DFT results

formula, symmetry, system, theory, remark, result
reaction SiCl2Br(g) + e⁻ → SiCl2⁻(g) + Br(g), -, -, r²SCAN-D4//ωB97X-D3(BJ), not checked against measurements, thermodynamic threshold energy at 0 K 1.13 eV
7 at.% F-doped silica glass (SiOF) modeled as Si36F8O68, -, one HF molecule, transition-state theory on r²SCAN+rVV10, not checked against measurements; the glass is a bond-switching model; uncertain by an order of magnitude or more; a real film may be far more permeable; in some cells the gas only turns or shifts at the saddle, "log10 permeability in mol/(m s Pa) at 200 °C (dilute-gas limit, median of 5 cells) -14.0; log10 permeability in mol/(m s Pa) at 400 °C (dilute-gas limit, median of 5 cells) -14.2; log10 permeability in mol/(m s Pa) at 900 °C (dilute-gas limit, median of 5 cells) -14.3"
4H-silicon carbide, "P6_3mc, No. 186", "complex formed by a C interstitial and an O interstitial defect, 4H polytype, charge 0, C1 symmetry", RPBE at r²SCAN's lattice, -, "interatomic distance d_C–C from the defect C, averaged over 2 adjacent C atoms 1.524 angstrom; O-C bond distance at the defect site 1.478 angstrom"
nickel, "Fm-3m, No. 225", "N interstitial defect, ferromagnetic, most stable site, N next to 6 Ni", RPBE, -, smallest ħω of the three localized N modes in a rigid host lattice 67 meV; ħω_2 of N in the frozen host (ω_1 ≤ ω_2 ≤ ω_3) 67 meV; highest vibrational mode energy ħω of N (host atoms fixed) 67 meV
perovskite cell of 8 SrTiO3 units with 1 of its strontium atoms replaced by calcium, -, "stress-free, space group P1, pseudocubic axes a ≤ b ≤ c", DFT (PBEsol), not checked against measurements; functionals disagree on whether it's polar; omits the quantum motion that keeps real SrTiO3 non-polar; includes local shifts around the defects, average polar shift of Ti in the a direction 0.055 angstrom; average polar shift of Ti in the b direction 0.057 angstrom; site-averaged Ti polar displacement δ_c 0.012 angstrom
"Si-doped, O-deficient polar orthorhombic Pca2_1 ZrO2 with Si on 3.12% of cation sites and uncompensated vacancies on 1.56% of O sites", -, "stress-free, one quasi-random Zr31SiO63 cell, single domain, axis 1 the long one and 3 along the polarization as counted from fluorite", DFT (PBEsol), not checked against measurements, elastic constant C11 347 GPa; elastic constant C22 366 GPa; elastic constant C33 349 GPa; elastic constant C23 127 GPa; elastic constant C13 110 GPa; elastic constant C12 142 GPa
gas-phase reaction GaH3 + NH3 → GaH2(NH2) + H2, -, -, ωB97M-V//PBE0-D3(BJ), not checked against measurements, enthalpy change of the reaction at 298 K -38.4 kJ mol⁻¹; reaction Gibbs free energy at 298 K and 1 bar -34 kJ mol⁻¹; reaction Gibbs free energy at 500 K and 1 bar -31 kJ mol⁻¹; reaction Gibbs free energy at 700 K and 1 bar -30 kJ mol⁻¹
BCl3 on the 2×1 reconstructed Si(100) surface terminated by one F per dimer atom, -, "coverage 0.85 per nm², intact", r²SCAN+rVV10, "not checked against measurements; at best metastable, as a reacted form is lower in r2SCAN+rVV10", E_ad (negative values indicate attraction to the surface) -0.29 eV
isolated neutral Ru–Ru atom pair, -, "lowest electronic state found, spin-unrestricted", scalar-relativistic r²SCAN, -, N↑ − N↓ at 0.8 Å separation 4; N↑ − N↓ at 0.9 Å separation 4; N↑ − N↓ at 1 Å separation 4; N↑ − N↓ at 1.1 Å separation 2; N↑ − N↓ at 1.2 Å separation 2; N↑ − N↓ at 1.3 Å separation 0.00
CHCH2CCCHCHC* on Ir(211), -, -, rev-vdW-DF2, this method missed its lab check, "E_f (vs. CH4(g), H2(g)) 6.13 eV"
"2-atom Ag cluster on hydroxylated α-Al2O3(0001), with 15.3 bridging OH per nm²", -, lowest heaped or upright form, r²SCAN+rVV10, -, "d_min(Ag-Ag) in the cluster 2.52 angstrom; d_min(O_surf) 2.23 angstrom; Bader net charge on the supported cluster (positive = electron-deficient) -0.06 e; cluster-projected net spin moment, Hirshfeld scheme 0.0 μ_B; E_adh, frozen free-cluster reference (positive = bound) 1.09 eV"
bare TiN(100) surface, -, "reaction MoF6 → MoF5* + F* at a full inhibitor layer of 3-hexyne (bound by hexyne → C6H9* + ½ H2; 2.8 per nm²), less one molecule per cell,, 1.78 nm² cell, gas at 10 Pa", transition-state theory on optB88-vdW//r²SCAN+rVV10, not checked against measurements; an unconfirmed saddle; its electronic state is in doubt; with estimated vibrations, "log10 of the net rate per site in s⁻¹ at 250 °C, ignoring competing reactions 4.2; log10 of the net rate per site in s⁻¹ at 400 °C, ignoring competing reactions 4.1; log10 of the net rate per site in s⁻¹ at 550 °C, ignoring competing reactions 4.1"
Si0.5Ge0.5(100)-(2×1) slab whose dimer atoms each carry one H, -, "C atom (in C6H18HfN3; bonded to 3 H and N; one of 6 alike) of the adsorbed product of the step Si-H* + Hf(NMe2)4 → Si-Hf(NMe2)3* + HNMe2, coverage 0.82 per nm²", HSE06 ΔSCF on r²SCAN+rVV10 geometries, not checked against measurements; one random arrangement of the alloy; the product may have lower forms, C 1s BE shift from C attached to 3 H and one N in TDMAHf vapor -0.20 eV
one Pd atom on freestanding graphene containing a 55-77 Stone-Wales defect, -, where it lands, r²SCAN+rVV10, this method missed its lab check, "atom–sheet distance, measured from the sheet's mid-plane 2.16 angstrom"
brookite-type TiO2 with 2 Nd on the Ti sublattice and 1 vacancy on the O sublattice per 16 formula units, -, "lowest arrangement found, stress-free", DFT-LDA, the same calculation in r2SCAN+rVV10 missed its lab check; the rutile cell is partly reconstructed; the rutile cell can't hold a distortion that may lower it; the brookite cell is partly reconstructed; these methods wrongly put other TiO2 phases below rutile; the brookite cell's phonons weren't tested, energy relative to rutile -65.2 meV per formula unit
reaction GaH2(NH2)(g) → GaH(NH2)(g) + H(g), -, -, PBE0-D3(BJ)//ωB97X-D3(BJ), not checked against measurements, bond dissociation energy (BDE) at 0 K 3.34 eV
cation–anion co-doped tetragonal Hf0.5Zr0.5O2 (P42/nmc) with La on 3.12% of cation sites and F on 1.56% of anion sites, -, "stress-free, one quasi-random Zr16Hf15LaO63F cell", r²SCAN+rVV10, -, mean Born charge of lanthanum 4.21 e; mean Born charge of hafnium 5.30 e; mean Born charge of zirconium 5.39 e; mean Born charge of oxygen -2.67 e; mean Born charge of fluorine -1.62 e
gas-phase dissociative electron attachment e⁻ + Ru(EtCp)Me → Ru(EtCp) + CH3⁻, -, -, B2GP-PLYP-D3(BJ)//ωB97X-D3(BJ), not checked against measurements, thermodynamic threshold energy at 0 K 3.07 eV
hcp Ru(0001) / one sheet of graphene / CsCl-type NiAl(110) junction, -, "listed from the bottom up, matched at 15:18:8 surface cells, strained by up to 2.6%, each crystal's close-packed rows turned from the last one's by 18° then 19°, taking the sheet's zigzag rows", rev-vdW-DF2, the same calculation in r2SCAN missed its lab check; an idealized interface; a lower structure may exist, work of adhesion (between the lower Ru and the graphene) 0.53 J/m²; work of adhesion (between the graphene and the upper NiAl) 0.47 J/m²
substitutional Br on the P site in freestanding single-layer black phosphorus, -, -, rev-vdW-DF2, not checked against measurements, formation energy when neutral (from solid Br and black P) 0.78 eV; formation energy when neutral (with P from the monolayer itself and the rest from the elements) 0.88 eV
baddeleyite (zirconia), -, "N interstitial defect, charge -1, on the O site with 3 Zr at 2.05 to 2.16 Å", r2SCAN meta-GGA, such values missed their lab check, "O 1s initial-state CLS (binding-energy scale, perfect-crystal reference) of one atom at a distance of 1.5 Å from the defect centre 1.54 eV; O 1s initial-state CLS (binding-energy scale, perfect-crystal reference) of one atom at a distance of 2.5 Å from the defect centre -0.32 eV; initial-state ΔBE(O 1s) w.r.t. perfect crystal (one atom at r = 2.7 Å from defect center, 3rd highest value of 3 site types at this r) -0.29 eV; O 1s BE shift vs. defect-free bulk in the initial-state approximation (single atom 2.7 Å from the defect centre, 2nd highest in value of 3 environments at this distance) -0.20 eV; initial-state O 1s core-level binding-energy shift relative to the perfect crystal (single atom 2.7 Å from the defect center, highest value among 3 inequivalent sites at that distance) -0.10 eV; O 1s initial-state CLS (binding-energy scale, perfect-crystal reference) of one atom at a distance of 2.8 Å from the defect centre -0.19 eV"
dissociation of BCl⁻ into B⁻ and Cl in the gas phase, -, -, ωB97M-V//ωB97X-D3(BJ), not checked against measurements; more diffuse functions might bind the anion more; the ion is at best metastable, ΔE_diss(0 K) 4.89 eV
gaseous BH(NH2)2, -, name: diaminoborane, PBE0-D3(BJ)//ωB97X-D3(BJ), -, vertical ionization energy 9.22 eV
bare (110) face of tungsten, -, "tetrakis(dimethylamido)hafnium adsorbed on a full inhibitor layer of isopropanol (bound by iPrOH → C3H7O* + ½ H2; 4.0 per nm²), 1.48 nm² cell, gas at 10 Pa", transition-state theory on rev-vdW-DF2//r²SCAN+rVV10, not checked against measurements; with estimated vibrations, "log10 θ_mol,eq (fractional, non-reactive) at 250 °C -10.3"
(2×2)-O_hcp/Ru(0001) at θ_O = 0.25, -, "surface Ru atom (bonded to 9 Ru, and to Cl of the adsorbate; 1.2 Å below the adsorbate-free surface's top heavy atom; one of 2 alike) beside intact adsorbed MoCl5, coverage 0.99 per nm²", r²SCAN on r²SCAN+rVV10 geometries, "at best metastable, as a reacted form is lower", "ground-state Bader charge of Ru 0.13 e; net Bader charge of the core-ionized ruthenium atom, core-hole charge included -0.17 e"
uncovered Pt(111) substrate, -, "one impact of a neutral 14.3 eV Xe atom, incident at 45° from the normal, on a line that passes 1.31 Å from Pt at the top and 1.61 Å from Pt at the top, slab at 0 K, depths below the host's highest atom, negative above it", r²SCAN molecular dynamics, "one trajectory, not a mean", distance between the projectile and the closest atom at time 1.3 fs 4.44 angstrom; distance between the projectile and the closest atom at time 16.5 fs 3.85 angstrom; distance between the projectile and the closest atom at time 30.6 fs 3.34 angstrom; distance between the projectile and the closest atom at time 44.7 fs 2.89 angstrom; distance between the projectile and the closest atom at time 59 fs 2.53 angstrom; distance between the projectile and the closest atom at time 73.9 fs 2.36 angstrom
gaseous Ga(NMe2)2⁺, -, "singlet, cation of: bis(dimethylamido)gallium", ωB97X-D3(BJ), -, charge on the Ga atom from Hirshfeld population analysis (HPA) 0.79 e; Hirshfeld charge per dimethylamido ligand 0.10 e
AlN(10-10) fully covered with Al–NH2 and N–H groups (one adsorbate per top-layer Al or N), -, "band of the antisymmetric Si-C stretch of CH3 bonded to Si (mixed with the rock of CH3 bonded to Si; one mode per cell) at the reacting site after the step N-H* + SiMe3(NMe2) → N-SiMe3* + HNMe2, 0.9 nm² cell", DFT (PBEsol), not checked against measurements; the product may have lower forms, IR intensity per cell with the field normal to the surface 0.4 km/mol
PZT 50/50, "R3m, No. 160", "substitutional Sn impurity at the Pb site, on the 3a site with 9 O neighbours at a mean 2.77 Å, in the growth that favours it most, with chemical potentials relative to the elements of -0.8 eV for Sn and 0 eV for Pb", r²SCAN with HSE06 band edges, not checked against measurements, formation energy at the VBM for charge state +2 -1.58 eV; formation energy at the VBM for charge state +1 0.12 eV; formation energy at the VBM for charge state 0 1.12 eV; ΔH_f (E_F = E_VBM + E_g/2) 1.12 eV
the reaction SiClF3* → SiClF2* + F* on Si-terminated TaSi2(10-12), -, -, harmonic transition-state theory on RPBE//rev-vdW-DF2, the saddle is mainly another motion than the bond's breaking, log10 of the backward rate constant in site⁻¹ s⁻¹ at 300 °C and unit coverages 2.4; reactive sticking coefficient at 300 °C (log10) -14.0
CO2 precursor or reactant on an unpassivated monoclinic HfO2(-111) surface, -, "coverage 0.76 per nm², intact", HSE06-D3//r²SCAN+rVV10, -, E_ad (negative values indicate attraction to the surface) -1.42 eV
β-Si3N4(0001) with 6.0 Si-H and 6.0 NH per nm², -, "reaction N-H* + SiMe3(NMe2) → N-SiMe3* + HNMe2 (SiMe3(NMe2) = (dimethylamino)trimethylsilane), 1.50 nm² cell", optB88-vdW//r²SCAN+rVV10, not checked against measurements, "final-state energy with products adsorbed, relative to reactants at infinite separation -0.17 eV; E(separated products) − E(separated reactants) 0.25 eV; product desorption energy 0.42 eV"